Task: estimate the HSE06 on r²SCAN geometries result for an O atom (bonded to 1 In, 1 Ga and 1 Zn; 3.56 Å from the defect) at interstitial H (charge +1; as a hydroxyl; nearest metals Zn at 2.5 Å, Zn at 2.5 Å, In at 2.6 Å, In at 2.8 Å and In at 3.1 Å) in amorphous InGaZnO4 (remark: such values missed their lab check; a learned potential made the glass; includes a lasting rearrangement of the glass).
Answer: ¹⁷O quadrupole coupling C_Q (eQV_zz/h) 5.17 MHz